r2SCAN+D4 gives the (100) surface of In2AlPSb2 (I-4m2) (8.8 Å film) an electron affinity χ of 3.9 eV.
r2SCAN gives a Cd atom occupying a Ta lattice site (CdTa) in AlTa₂C MAX phase (No. 194) (1-in-16 replacement) a DOS near E_F (about ±0.4 eV) of 0.286 states/eV per atom.
r2SCAN+SOC predicts that a Sn atom occupying a Ti lattice site (SnTi) (site 1 of 3) in Ga₆Ti₁₀N (No. 162) (1-in-20 replacement) has a DOS near E_F (about ±0.4 eV) of 0.829 states/eV per atom.
LDA gives AlAg₂(100) (No. 15) (film thickness 14.2 Å) a WF of 4.6 eV.
MACE-MPA-0 (machine-learned potential) predicts that GaRhVTi (No. 216) has a bulk modulus of 184 GPa.
r2SCAN predicts that WVGeSi₃(010) (No. 38) (film thickness 6.8 Å) (remark: doubtful) has a WF of 4.2 eV.
SCAN+rVV10 gives Pd₆Pt₂Nb(001) (No. 12) (film thickness 11.8 Å) a DOS near E_F (about ±0.2 eV) of 0.943 states/eV per atom.
r2SCAN gives TlRuTeO₆(112̄0) (No. 149) (film thickness 10.5 Å) a magnetization M of 0.0 Bohr magnetons per atom.
HSE06 gives the (001) surface of TiVGe (I4/mmm) (6.9 Å film) a DOS near E_F (about ±0.2 eV) of 0.570 states/eV per atom.
r2SCAN predicts that Fe4Co (P-3m1) has a lattice parameter a of 2.432 angstrom and a lattice constant c of 19.28 angstrom.
AK13 predicts that a neutral vacancy on the S sublattice (VS) (site 3 of 3) in ordered W₀.₅Mo₀.₅S₁.₅Te₀.₅ (No. 160) (24-site supercell) has a net spin magnetization integrated over the cell of 0.000 Bohr magnetons and a largest single-site spin moment (m_max) of 0.000 Bohr magnetons.
HSE06 gives a neutral Cu-on-B antisite in CuB2SnO6 (P-1) (30-atom cell) (remark: doubtful) a calculated largest energy gap near the Fermi level of 2.089 eV.
M06-SX gives a W atom occupying a Zr lattice site (WZr) in Al₅Ni₂Zr (No. 139) (1-in-5 replacement) a DOS near E_F (about ±0.4 eV) of 0.169 states/eV per atom.
PBEsol predicts that a neutral vacancy on the Y sublattice (VY) (13-fold site) in Y₈CTe₄Se₃ (No. 166) (32-atom cell, chemical potentials of the pure elements) has an E_f of 2.0 eV.
SevenNet-0 (machine-learned potential) predicts that RhLiKF₆ (No. 149) has a C44 of 12.60 GPa, a Poisson's ratio (Hill) of 0.319, an isotropic aggregate V_P of 3.635 km/s, a transverse sound velocity v_t of the polycrystalline aggregate of 1.874 km/s and a Debye temperature from elastic constants of 249.0 K.
HSE06 gives Al substituting for Ge in Ag2FeGeSe4 (Pm) (1 in 4) a calculated largest energy gap near the Fermi level of 1.366 eV.
HSE06 predicts that Li substituting for Ga in Sc6InGa (P4/mmm) (1 in 4) has a DOS near E_F (about ±0.4 eV) of 1.103 states/eV per atom.
r2SCAN predicts that the (11-20) surface of PtNi2Cu3 (P-6m2) (5.2 Å film) has a DOS near E_F (about ±0.2 eV) of 0.663 states/eV per atom, a DOS spin polarization near E_F of -49.24 % and a largest single-site spin moment (m_max) of 0.763 Bohr magnetons.
BEEF-vdW predicts that an Ag atom occupying a Ti lattice site (AgTi) (13-fold site) in IrTi₄Zr (No. 12) (1-in-24 replacement) (remark: doubtful: it includes the strain energy of another functional's geometry) has a substitution energy of 0.7 eV.
r2SCAN gives ZnHgMgS₃(010) (No. 44) (film thickness 6.0 Å) an electron affinity χ of 3.8 eV.
LDA gives a S atom occupying a Se lattice site (SSe) in a sheet of AgScP₂Se₆ (1-in-18 replacement) an electron affinity χ of 4.3 eV.
r2SCAN gives CuAu₃(112̄0) (No. 166) (film thickness 5.7 Å) a mean nearest-neighbour distance of 2.599 angstrom, a slab thickness d between the centres of the outermost atoms of 4.124 angstrom and a minimum atomic pair distance r_min of 2.510 angstrom.
r2SCAN gives Ga₄Mn₂Y (No. 139) an enthalpy of formation of -0.4 eV/atom.
PBEsol gives a Rb atom occupying a K lattice site in HfK<sub>2</sub>H<sub>6</sub> (#189) (site fraction 1/12) a substitution energy of 0.2 eV.
HISS predicts that a Fe atom occupying a Ru lattice site (FeRu) in RuMg₂H₄ (No. 63) (1-in-8 replacement) has a calculated largest energy gap near the Fermi level of 1.948 eV and a calculated HOMO-LUMO energy gap ΔE_HL of 1.948 eV.
PET-OMat-S (machine-learned potential) predicts that ZnBaGe₃(100) (No. 107) (film thickness 4.7 Å) has a specific surface energy of 0.4 J/m².
PBEsol predicts that AlGa₆N₇ (No. 160) has a bulk modulus of 190 GPa.
SevenNet-0+D3(BJ) (machine-learned potential) gives Ca₂HFBrCl (No. 24) (remark: doubtful: it relaxed to a cell whose proportions differ from the given one's by over 8%) a bulk modulus of 45 GPa.
r2SCAN+rVV10 gives the (001) surface of ZrSnO4 (C2/c) (5.7 Å film) an ionization potential of 5.8 eV.
r2SCAN predicts that a neutral vacancy on the Si sublattice (VSi) (site 3 of 3) in CoZrSi₃ (No. 65) (50-atom cell, chemical potentials of the pure elements) has an E_f of 2.4 eV.
WC gives a neutral Ba interstitial in BaSrTe2 (R-3m) (28-atom cell) a calculated largest energy gap near the Fermi level of 1.994 eV and a calculated HOMO-LUMO energy gap ΔE_HL of 0.000 eV.
SOGGA predicts that a Sn atom occupying a C lattice site (SnC) (site 1 of 3) in Ge₇Si₄C₃ (No. 8) (1-in-9 replacement) has a DOS near E_F (about ±0.4 eV) of 0.090 states/eV per atom.